First-principles data

DFT-HSE06 predicts that Ti₄AlC₃ (titanium aluminum carbide) (space group P6₃/mmc) has a density of states within about 0.4 eV of the Fermi level of 0.203 states/eV per atom.
PBEsol+DMFT gives P substituting for As in YFe4As2 (space group P42/mnm) (1 in 8) a largest lasting moment of a d shell in the paramagnet of 1.561 μB and a largest instantaneous moment of a d shell of 2.266 μB.